DFT results

* ordered Sn0.5Ge0.5 in R3m, #160, +0.5% (0001) biaxial strain: GGA-PBEsol strain normal to the (0001) plane -0.314 %
* Ti3W3Ru7 in R3m, #160, +1.2% (0001) biaxial strain: GGA-PBEsol strain normal to the (0001) plane -1.075 %
* ordered Mg0.5Hg0.5S in R3m, #160, -3.6% (0001) biaxial strain: GGA-PBEsol strain normal to the (0001) plane 3.513 %
* InGaN2 in P3m1, +3% biaxial strain in the (0001) plane: GGA-PBEsol strain normal to the (0001) plane -1.834 %